Compound	Symmetry	Case	Method	Remark	Net spin moment of the cell [μB]	Largest spin moment on one atom [μB]
monoclinic GeSi2N4	No. 11	selenium incorporated on the nitrogen sublattice (Se_N) (site 3 of 4), on 1 of 16 sublattice sites	DFT-PBEsol	-	1	0.201
trigonal GaAl2N3	No. 164	neutral nitrogen self-interstitial (N_i), supercell of 24 atoms	DFT-PBEsol	-	1	0.139
rhombohedral ScInAl2O6	No. 146	zinc incorporated on the aluminum sublattice (Zn_Al) (site 1 of 2), on 1 of 8 sublattice sites	DFT-PBEsol	-	1	0.110
trigonal InAl5N6	No. 156	oxygen incorporated on the nitrogen sublattice (O_N) (site 2 of 6), with 16.7% oxygen	DFT (LDA)	doubtful	0.099	0.051
cubic RuTe2 (ruthenium ditelluride)	No. 205	neutral ruthenium vacancy defect (v_Ru), supercell of 24 atoms	DFT-PBEsol	doubtful	0.264	0.025
2H-MoS2	P63/mmc	neutral Mo vacancy, 24-atom cell	DFT-r2SCAN	doubtful	1.91	0.233
tetragonal Sr2HfTiO6	No. 87	nitrogen incorporated on the oxygen sublattice (N_O) (6-fold site), with 16.7% nitrogen	PBE+U	-	1	0.744
SiGe	P1	neutral Ge vacancy (next to 1 Ge and 3 Si), 36-atom cell	DFT-PBEsol	doubtful: the moment doesn't fit the electron count, so bands are partly filled on this k-mesh	0.500	0.089
orthorhombic LaScAl2O6	No. 44	germanium incorporated on the aluminum sublattice (Ge_Al), on 1 of 8 sublattice sites	DFT-PBEsol	doubtful	0.259	0.050
beta′-molybdenum trioxide	No. 14	vanadium incorporated on the molybdenum sublattice (site 2 of 2), on 1 of 8 sublattice sites	PBE+U	doubtful: the moment doesn't fit the electron count, so bands are partly filled on this k-mesh	0.552	0.118
D019 NbCo3	-	titanium incorporated on the niobium sublattice (Ti_Nb), on 1 of 6 sublattice sites	DFT (LDA)	-	0.007	0.003
Ba3HfZr2O9	P4/mmm	K substituting for Ba (site 1 of 2), 1 in 6	DFT-PBE	doubtful	0.264	0.022